Calculated properties

Calculations on NV⁻ in 3C-SiC with back Sn at (+0.5, +0.5, 0)% strain with VASP (PBE) yield a D value of 1469 MHz, a rhombic ZFS parameter of 53.2 MHz and a Fermi contact interaction for carbon-13 at C1 of 56.9 MHz.